We ran DFT-r2SCAN on V3CuZn (space group No. 129) and found that its mass density is 7.05 g/cm³, its decomposition energy ΔEd (compound minus competing phases) is 14 meV per atom, its E_coh is 3.91 eV atom⁻¹ and its DOS at EF is 0.79 per eV per atom.
When Ti5MoGa2H2 (space group P4/mmm) is calculated with DFT-r2SCAN, the mass density is 6.08 g/cm³, the decomposition energy ΔEd (compound minus competing phases) is 66 meV per atom, the E_coh is 4.35 eV atom⁻¹ and the DOS at EF is 0.56 per eV per atom.